Calculations on the reaction HCl(g) → Cl(surface) + 1/2 H2(g) on Cl-adsorbed cubic TaN(100) (θ = 20.8 Cl/nm², initially adsorbate-free surface) (0.77 nm² cell) with RPBE//r2SCAN+rVV10 (remark: not checked against measurements; a rebuilt layer, which a real surface needn't reach; r2SCAN+rVV10's magnetism here may be an artefact; the slab may be too thin; the starting surface has a lower form) yield a mean energy change of the reaction on going from zero to this coverage of -0.81 eV. Calculations on the reaction HCl(g) → HCl(surface, split or whole) on rearranged clean β-Ga2O3(010) + 10.2 adsorbed HCl per nm² (1.37 nm² cell) with r2SCAN+rVV10 (remark: not checked against measurements; a rebuilt layer, which a real surface needn't reach) yield a mean energy change of the reaction on going from zero to this coverage of -1.58 eV and a coverage-averaged reaction energy, 7.3 nm⁻² → this coverage of -0.63 eV.